GdBiO3 in Pnma; DFT (r2SCAN); shear modulus: 52 GPa; elastic modulus (E): 135 GPa
Ca2IrO5 in Pnma, orthorhombic; r2SCAN+rVV10; shear modulus: 57 GPa; elastic modulus (E): 144 GPa
Co3Ga2Sn2 in Immm, orthorhombic; DFT (r2SCAN); shear modulus: 62 GPa; elastic modulus (E): 161 GPa
HgWO4 in C2/c, monoclinic; DFT (r2SCAN); shear modulus: 36 GPa; elastic modulus (E): 94 GPa
AgNi3O2F6 in P2/m, monoclinic; r2SCAN+U; shear modulus: 38 GPa; elastic modulus (E): 98 GPa
FeB-type ZrGe; DFT (r2SCAN); shear modulus: 75 GPa; elastic modulus (E): 190 GPa
NaCaCl3 in R-3, rhombohedral; r2SCAN+rVV10; shear modulus: 11 GPa; elastic modulus (E): 28 GPa
FeNi7 in Fm-3m, cubic; DFT (r2SCAN); shear modulus: 105 GPa; elastic modulus (E): 271 GPa
Nd5Ru2O12 in C2/m; DFT (r2SCAN); shear modulus: 65 GPa; elastic modulus (E): 171 GPa
SrCa(CO3)2 in Pmc21, orthorhombic; DFT (r2SCAN); shear modulus: 31 GPa; elastic modulus (E): 81 GPa
LiFe2F6 in P42nm, tetragonal; r2SCAN+U; shear modulus: 35 GPa; elastic modulus (E): 91 GPa
LaNiIrO6 in P312, trigonal; DFT (r2SCAN); shear modulus: 52 GPa; elastic modulus (E): 140 GPa
NaLiB2N2H10 in P-1; DFT (r2SCAN); shear modulus: 6 GPa; elastic modulus (E): 16 GPa
CsMgAs in P4/nmm; r2SCAN+rVV10; shear modulus: 19 GPa; elastic modulus (E): 46 GPa
gamma-eucryptite (LiAlSiO4) in Pc; DFT (r2SCAN); shear modulus: 43 GPa; elastic modulus (E): 104 GPa
Hf5Ge3B in P63/mcm; DFT (r2SCAN); shear modulus: 103 GPa; elastic modulus (E): 250 GPa
Ti6PtAu in Pm-3, cubic; DFT (r2SCAN); shear modulus: 74 GPa; elastic modulus (E): 191 GPa
Ta2V2C3 in C2/m; DFT (r2SCAN); shear modulus: 144 GPa; elastic modulus (E): 361 GPa
CuMg2V2O8 in P21/c, monoclinic; r2SCAN+U; shear modulus: 61 GPa; elastic modulus (E): 156 GPa
Ga2GeSe in I-42d, tetragonal; r2SCAN+rVV10; shear modulus: 36 GPa; elastic modulus (E): 90 GPa
CaV3O5 in P21/m; r2SCAN+U; shear modulus: 90 GPa; elastic modulus (E): 230 GPa
Ba2Si5N8 in Pmn21, orthorhombic; DFT (r2SCAN); shear modulus: 109 GPa; elastic modulus (E): 270 GPa
ZnInAlS4 in P3m1, trigonal, NSP calculation; DFT (r2SCAN); shear modulus: 24.9 GPa; elastic modulus (E): 63.5 GPa
defect chalcopyrite HgGa2Te4; DFT (r2SCAN); shear modulus: 18 GPa; elastic modulus (E): 45 GPa
Na6MgCl8 Suzuki phase; DFT (r2SCAN); shear modulus: 15 GPa; elastic modulus (E): 37 GPa
RaBiO2Cl in Cmcm, orthorhombic; r2SCAN+rVV10; shear modulus: 20 GPa; elastic modulus (E): 52 GPa
Mg2GaSbO6 in R3, rhombohedral; DFT (r2SCAN); shear modulus: 92 GPa; elastic modulus (E): 234 GPa
Ag3SbTe3 in Pnma, orthorhombic; r2SCAN+rVV10; shear modulus: 8 GPa; elastic modulus (E): 22 GPa
LiAgO in I4/mmm, tetragonal; DFT (r2SCAN); shear modulus: 25 GPa; elastic modulus (E): 69 GPa
orthorhombic Fe3B in Pnma; DFT (r2SCAN); shear modulus: 107 GPa; elastic modulus (E): 274 GPa; vs measured: Fe3B (amorphous): Young's modulus = 175.5 GPa (293 K)
La7Mo7O30 in R-3, rhombohedral; r2SCAN+U; shear modulus: 55 GPa; elastic modulus (E): 143 GPa
Ga4Ge3O12 in P-1, triclinic; r2SCAN+rVV10; shear modulus: 69.5 GPa; elastic modulus (E): 184 GPa